orthorhombic Al<sub>2</sub>La<sub>3</sub> (Immm) | PET-OMat-S (machine-learned potential) | heat of formation -0.3 eV/atom
cubic AlScYZn (F-43m) | HISS | bulk modulus 74 GPa
orthorhombic Al<sub>2</sub>In<sub>2</sub>NP<sub>3</sub> (Amm2), (001) in-plane biaxial strain of -3% | HISS | computed band-gap energy 0.3 eV
monoclinic HSeTeY (Pm) | rVV10 | V/N 27 A^3/atom
orthorhombic CdMg<sub>2</sub>SeTe<sub>2</sub> (C222) | hybrid DFT (HSE06) | computed minimum direct band gap 1.595 eV | hole conductivity effective mass (directional harmonic mean) 0.425 m_0
trigonal O<sub>6</sub>SeSnZn (P312), at the lattice parameters of CdSnSeO<sub>6</sub> | DD-RSH-CAM | computed minimum direct band gap 4.142 eV
CdP2 (Pna21), +2.4% biaxial strain in the (001) plane | DFT (PBEsol) | lowest zone-center optical phonon frequency (negative if imaginary) 55.85 cm⁻¹
tetragonal CdGa<sub>2</sub>Ti (P4/mmm) | DFT (r2SCAN) | heat of formation -0.2 eV/atom
orthorhombic FeGaInMn (Pmmm), (010) in-plane biaxial strain of -1% | LAK | density of electronic states g(E) within roughly 0.2 eV on either side of the Fermi level 0.353 states/eV per atom | average Fermi velocity 6.620 10⁵ m/s | spin polarization around the Fermi energy -17.27 % | max. atomic spin moment m<sub>s</sub> 3.655 μ_B
trigonal Co<sub>2</sub>Ge<sub>2</sub>Sn (P-3m1), at the lattice parameters of Co<sub>2</sub>GaGe<sub>2</sub> | DFT (r2SCAN) | density of electronic states g(E) within roughly 0.2 eV on either side of the Fermi level 0.394 states/eV per atom | polarization-averaged intraband plasma energy 3.335 eV | free-carrier plasma energy in the ab plane 3.477 eV | Drude plasma frequency for light polarized along c 3.031 eV | ρ<sub>0λ</sub> averaged over transport directions 19.44 10⁻¹⁶ Ω m² | in-plane ρ<sub>0</sub> × λ (⊥ c) 18.72 10⁻¹⁶ Ω m²
tetragonal Ga<sub>3</sub>LaSc<sub>2</sub> (P4/mmm), (001) in-plane biaxial strain of -1.6% | PET-OMAD-S (machine-learned potential) (remark: without LO-TO splitting) | ω<sub>max</sub>(Γ) 213 cm⁻¹
trigonal N<sub>5</sub>Nb<sub>2</sub>VZr<sub>2</sub> (P3m1), at the lattice parameters of Ta<sub>2</sub>Nb<sub>2</sub>VN<sub>5</sub> | HISS | computed band-gap energy 0.0 eV
tetragonal AuCu<sub>2</sub>Se<sub>4</sub>V (P-42m) | DFT (r2SCAN) | crystallographic density D<sub>x</sub> 6.134 g/cc | mean nearest-neighbor separation 2.398 Å | lattice parameter a 5.637 Å | c 5.887 Å | mean Au-site bond distance (CN = 4) 2.571 Å
RhNiZn2 (P4/mmm) | DFT (PBEsol) | elastic stiffness c13 163.8 GPa | elastic stiffness c33 236.4 GPa | elastic stiffness c44 125.5 GPa | Poisson's ratio from the Hill-averaged bulk and shear moduli 0.316 | speed of sound (longitudinal, polycrystalline) 5.456 km s⁻¹ | v<sub>t</sub> (polycrystal) 2.830 km s⁻¹
rhombohedral Bi<sub>2</sub>S<sub>4</sub>Sr (R-3m) | RPA@r2SCAN | heat of formation -1.0 eV/atom
tetragonal TiW<sub>3</sub> (P4/mmm) | OFR2 | V/N 16 A^3/atom